Calculated properties

## CsBaBiThO6 [F-43m, #216]
r2SCAN results
theoretical density: 7.81 g/cm³
energy relative to the most stable decomposition products: 33 meV per atom
atomization energy per atom: 5.28 eV atom⁻¹

## potassium copper zinc arsenide (K3CuZn2As3) [P-62m, #189]
r2SCAN results
theoretical density: 3.82 g/cm³
energy relative to the most stable decomposition products: 39 meV per atom
atomization energy per atom: 2.50 eV atom⁻¹
N(E_F): 0.20 per eV per atom